Calculated properties

orthorhombic ZnSiN2 in Pna21, no. 33
functional: r2SCAN
ε_inf: 4.80
ionic permittivity: 4.56
refractive index: 2.19
birefringence: 0.040
normal-incidence reflectivity from ε∞: 0.139
electronic dipole polarizability: 5.48 Å³ per formula unit
experimental value: ZnSiN2 (Pna21): refractive index = 2.179 (film, at 676.4 nm, in the basal plane, TE min guided mode, assumed to be n_x)

CoMo2S4 in C2/c, no. 15
functional: r2SCAN
magnetization M: 0.00 Bohr magnetons per atom